Simulation summary

Sc₆Ru₅ (Immm) / r2SCAN / magnetic moment: 0.00 μB/atom
Rb₂SbF₅ (Cmcm) / HSE06 / magnetic moment: 0.00 μB/atom
CuCd2AlS4 (Cm) / HSE06 / magnetic moment: 0.00 μB/atom
SrCu₂O₃ (Cmmm) / r2SCAN+U / magnetic moment: 0.00 μB/atom
tetragonal perovskite PbVO₃ / r2SCAN / magnetic moment: 0.00 μB/atom
CuIn₅Se₈ (P4̄2m) / r2SCAN / magnetic moment: 0.00 μB/atom
Pb (Fm-3m) / r2SCAN+rVV10 / magnetic moment: 0.00 μB/atom
BaAu4Ga4 (P42/nmc) / r2SCAN / magnetic moment: 0.00 μB/atom
Ba₂SiTe₄ (P2₁/m) / r2SCAN / magnetic moment: 0.00 μB/atom
KInSe2 (I-42d) / r2SCAN / magnetic moment: 0.00 μB/atom
Sr₆ScAl(BO₃)₆ (R3̄) / HSE06 / magnetic moment: 0.00 μB/atom
AlTa₂O₆ (P4₂/mnm) / HSE06 / magnetic moment: 0.00 μB/atom
SnGeO₄ (I4₁md) / r2SCAN / magnetic moment: 0.00 μB/atom
BaPd₅ (P6/mmm) / r2SCAN / magnetic moment: 0.00 μB/atom
La3WO6(BO3) (P63) / HSE06 / magnetic moment: 0.00 μB/atom
Sr2InF7 (P21/c) / r2SCAN / magnetic moment: 0.00 μB/atom